DFT results

crystal; system; theory; remark; mean energy of the lowest majority-spin Ce f level in the conduction band (above the valence band edge) [eV]; bottom of the lowest majority-spin Ce f level in the conduction band (above the valence band edge) [eV]; top of the lowest majority-spin Ce f level in the conduction band (above the valence band edge) [eV]; filling of the lowest majority-spin Ce f level in the conduction band [%]; share on Ce of the lowest majority-spin Ce f level in the conduction band [%]
Zn₂SnO₄ (P₄₁₂₂) with 6.25% Ce substitution for Zn (1.5×10²¹ cm⁻³); charge-neutral periodic doping, site bonded to 4 oxygen atoms, cell fixed to the undoped r2SCAN lattice, dopant site symmetry 2, no spin-orbit interaction; TASK on r²SCAN geometries; not checked against measurements; 3.74; 3.73; 3.78; 100; 96